Computed values

Q: What does PBE+D3(BJ) give for InGaSSe (P-6m2) (+1.5% biaxial strain in the (0001) plane)?
A: The lattice parameter a is 3.865 Å, the length of lattice vector c is 15.93 Å, the crystal density is 4.763 g/cm^3, the nearest-neighbor distance averaged over all atoms is 2.524 Å, the minimum distance from In to its nearest neighbors is 2.622 Å and the maximum first-shell bond length around indium is 2.782 Å.

Q: What does PET-OMat-S (machine-learned potential) give for ordered Na₀.₅Li₀.₅FeF₃ (Amm2, #38) (-1% axial strain in the [001] direction) (remark: doubtful: it relaxed to a cell whose proportions differ from the given one's by over 8%)?
A: The E_strain is 0.230 meV atom⁻¹ and the axial stress under uniaxial loading (tensile positive) is -0.629 GPa.

Task: estimate the WC result for HfTi3O8 (Cm) (-2.4% biaxial strain in the (001) plane).
Answer: orientationally averaged effective hole mass (harmonic average) 3.073 m0

Q: What does DFT (PBE) give for CdZn₂S₂Se (P3m1, #156)?
A: The calculated bandgap energy is 0.75 eV.